## W3Ta2Ge2Si8 in I4/mmm, #139
r²SCAN+rVV10 results
heat of formation: -0.3 eV atom⁻¹